| Compound | Space group | Case | Method | Result |
|---|---|---|---|---|
| Mg2MnI6 (magnesium manganese iodide) | - | 2D sheet | hybrid DFT (HSE06) | calculated width of the largest electronic gap close to EF 4.026 eV; calculated energy gap between occupied and unoccupied states 4.026 eV; maximum site-projected spin moment 4.547 μ_B |
| intermetallic TaW2Mo2 | R-3m | - | EAM (force field) | V/N 16.2 A^3/atom |
| V5Cu | Cmmm | (010) surface, 18.0 Å film | DFT (r2SCAN) | calculated bandgap energy 0.00 eV |
| BeCN2 | I-4m2 | boron substituting for carbon (B_{C}), 1 in 9 | DFT-PBEsol | substitution energy 0.73 eV |